{"formula": "monoclinic ZnGa6SiN8", "sg": "Pm, #6", "case": "P = 3 GPa", "xc": "GGA-PBEsol", "longest N–X distance (X = first-shell neighbor) [Å]": 2.086, "change in cell volume [%]": -1.500}
{"formula": "monoclinic Ti7NbN8", "sg": "C2/m, #12", "case": "uniaxially strained by +2% along [100]", "xc": "GGA-PBEsol", "longest N–X distance (X = first-shell neighbor) [Å]": 2.172, "average transverse strain [%]": -0.540}
{"formula": "monoclinic Y3In2Al3N8", "sg": "Cm, #8", "case": "-0.8% isotropic strain within the (001) plane", "xc": "GGA-PBEsol", "longest N–X distance (X = first-shell neighbor) [Å]": 2.453, "lattice strain Δd/d0 of the (001) planes [%]": 0.616}
{"formula": "monoclinic Ge3Si3N8", "sg": "Cc, #9", "case": "-1% isotropic strain within the (100) plane", "xc": "GGA-PBE", "longest N–X distance (X = first-shell neighbor) [Å]": 1.872, "lattice strain Δd/d0 of the (100) planes [%]": 0.672}